Calculated properties

compound & space group & functional & volume [Å³/atom] \\
\hline
CoNi$_2$W & Ama2, orthorhombic & MACE-MPA-0 (machine-learned potential) & 11.8 \\
Mg4Ru2IrAu & C2/m & PBEsol & 15.2 \\
HfTaNbTe6 & Cm & r2SCAN+D3(BJ) & 27.9 \\
BaSe$_3$Ta & P6$_3$/mmc, hexagonal & MACE-MPA-0 (machine-learned potential) & 26.4 \\
C$_2$N$_2$NbTa$_3$ & Pmm2, orthorhombic & PET-OMAD-S (machine-learned potential) & 11.0 \\
BiLaO$_4$ & I4$_1$/a, tetragonal & r2SCAN & 15.0 \\
CrLa$_2$O$_6$Zn & R$\bar{3}$, rhombohedral & r2SCAN & 11.9 \\
BaPd$_2$SbSn & P2$_1$/m, monoclinic & r2SCAN & 24.4 \\